[HSE06] monoclinic HfO2 (P21/c), Y–Zr defect pair (Y_{Hf}–Zr_{Hf}), charge 0, spin 1/2, about C1 symmetry, nucleus: O with 3 Hf at 2.05 to 2.17 Å, 2.62 Å from the atom with the most spin: p-orbital spin population in the atom's PAW sphere = 0.078 electrons